DFT results

Calculations on Co1 In1 Sc2 (space group P4/mmm) with DFT (r2SCAN) yield a density of 5.73 g/cm³, an energy above competing phases of -9 meV/atom, a cohesive energy of 4.26 eV/atom and a states at Fermi level of 0.44 per eV per atom.
Calculations on epsilon-AuSn2 with r2SCAN+rVV10 yield a magnetic moment of 0.00 μB per atom.
With DFT (r2SCAN), we obtain for the bcc elemental iron(110) surface (slab: large) an adsorption energy of H by r2SCAN of -0.78 eV, an adsorption energy of N by r2SCAN of -1.27 eV and an adsorption energy of H less that of N by r2SCAN of 0.489 eV.
With hybrid DFT (HSE06), we obtain for aluminate sodalite Ca4Al6O12S a calculated least direct gap of 4.95 eV.
Calculations on C1 Hf4 N3 (space group R-3m) with r2SCAN+rVV10 yield an elongation of the equilibrium shape of 1, a flatness of the equilibrium shape of 1.02, a mean surface energy of the equilibrium shape of 2.10 J/m², a formation energy of a 5 nm particle of -1.576 eV per atom and a sphericity of the equilibrium shape of 0.84.
With hybrid DFT (HSE06), we obtain for Ge1 Hf3 O8 (space group I-42m) a formation energy of -3.15 eV per atom.
Calculations on Pu2 Tl3 (space group I4/mmm) with DFT (r2SCAN) yield a magnetic moment of 0.00 μB per atom.
With band alignment in G0W0 (on r2SCAN's bands), we obtain for the (010) surface of As4Se2S3 (space group C2/c) (remark: the crystal distorts in a learned potential) an ionisation energy by G0W0 of 5.86 eV and an electron affinity by G0W0 at the most stable face of 4.21 eV.